First-principles data

## D022 TaAl3 (space group I4/mmm), partner: Mg(0001), face: (0 0 1)
r2SCAN+rVV10 results
work of adhesion to Mg(0001) by r2SCAN+rVV10: 2.24 J/m²
wetting ratio with Mg(0001) by r2SCAN+rVV10: 1.58

## fluorite CaF₂(110)/orthorhombic YFeO₃(100) interface
r2SCAN+rVV10 with HSE06 band edges results
valence offset (film less substrate): -2.65 eV
conduction offset (film less substrate): 3.21 eV

## rock-salt LaBi(100) deposited on tetragonal CaHCl(001)
r2SCAN+rVV10 results
shortest distance across: 3.22 Å
interface dipole: 0.477 eV

## fcc Al(100) deposited on cubic KZnF₃(100)
r2SCAN+rVV10 results
remark: this method failed a lab check: work of separation
work of separation: 0.646 J/m²

## Mo(110)/Y₂SiO₅(001)
r2SCAN+rVV10 results
spacing: 2.31 Å

## Mn₄Fe₁₀AlB₄ (space group P4̄m2)
DFT (r2SCAN) results
shear modulus: 108 GPa
Young's modulus: 275 GPa

## fcc Au(111) deposited on trigonal SrMg₂Bi₂(0001)
r2SCAN+rVV10 results
shortest distance across: 2.69 Å
interface dipole: 1.77 eV

## cubic SrF₂(111)/rhombohedral MoS₂(0001) interface
r2SCAN+rVV10 with HSE06 band edges results
valence offset (film less substrate): -3.58 eV
conduction offset (film less substrate): 4.08 eV

## Fm-3m DyH2(111) on P63mc BeO(11-20)
r2SCAN+rVV10 with HSE06 band edges results
remark: this method failed a lab check: a barrier's change between two metals on one substrate; 4f levels left out
electron barrier: 4.25 eV
hole barrier: 5.35 eV

## a-Al₀.₅Ba₀.₅O₁.₀₇N₀.₁₂ in contact with GaN
r2SCAN with hybrid band edges results
remark: a learned potential made the glass
hole barrier: -0.297 eV

## Li₄Re₂O₉ (space group P3̄c1)
DFT (r2SCAN) results
computed least direct gap: 2.67 eV

## Pnma Co2Si(101) on F-43m CuI(111)A, fit 2
r2SCAN+rVV10 with HSE06 band edges results
remark: this method failed a lab check: a barrier's change between two metals on one substrate
electron barrier: 1.44 eV
hole barrier: 1.11 eV